| crystal | theory | area-specific resistance (ASR) [fΩ m²] |
|---|---|---|
| Σ = 7 (123) boundary in Cu with O inserted into interstice 1 | r2SCAN (our DFT code, on a learned potential's structure) | 0.8 |
| (31-40) GB in Ru with C substituting for Ru at the site of large Voronoi volume | r2SCAN (CP2K, on a learned potential's structure, mesh ang: 28, transmission mesh ang: 130) | 0.953 |
| Σ27(115) CSL boundary in copper with its spacious host-atom site left vacant | LDA (CP2K, on a learned potential's structure) | 0.409 |
| Cu Σ19(331) GB + S (interstitial, site 1) | LDA (SIESTA, on a learned potential's structure, basis: double-ζ polarised, mesh ang: 28, reach ang: 12, transmission mesh ang: 130) | 0.865 |
| Σ = 3 (111) boundary in elemental molybdenum | r2SCAN (our DFT code, on a learned potential's structure, mesh ang: 28, transmission mesh ang: 130) | 0.755 |
| Σ5(310) grain boundary in copper with carbon segregated to interstitial site 1 | LDA (SIESTA, on a learned potential's structure, basis: double-ζ polarised, mesh ang: 28, transmission mesh ang: 130) | 0.61 |
| (10-11) GB in Ru with O substituting for Ru at the site of large Voronoi volume | r2SCAN (CP2K, on a learned potential's structure, mesh ang: 28, transmission mesh ang: 130) | 1.039 |
| Σ5 twist (100) grain boundary in Mo, second form, with S in hole 2 | r2SCAN (our DFT code, on a learned potential's structure) | 1.343 |